optB88-vdW//rev-vdW-DF2 predicts that Mo((CH3)3CN)2(N(CH3)2)2 adsorbed on Mo(321) precovered with 16.2 B per nm² (1.67 nm² cell) (remark: the same calculation in rev-vdW-DF2 missed its lab check on clean surfaces; an adsorbed state may be short-lived) has an adsorption energy E_ads (negative = bound) of -4.22 eV.